{"formula": "orthorhombic B4W", "sg": "Immm", "case": "(001) in-plane biaxial strain of +1.5%", "xc": "rev-vdW-DF2", "density of states within about 0.2 eV of the Fermi level [states/eV per atom]": 0.086}
{"formula": "MgY2NiCd", "sg": "Cmmm", "case": "on the lattice of MgY2NiCu", "xc": "revPBE", "density of states within about 0.2 eV of the Fermi level [states/eV per atom]": 0.936}
{"formula": "cubic AuCl6K2P", "sg": "Fm-3m", "xc": "GGA-PBE", "density of states within about 0.2 eV of the Fermi level [states/eV per atom]": 0.064}
{"formula": "cubic FeMnO6Sr2", "sg": "Fm-3m", "case": "P = 7.5 GPa", "xc": "GGA-PBE", "density of states within about 0.2 eV of the Fermi level [states/eV per atom]": 0.261, "largest spin moment on one atom [μB]": 2.768}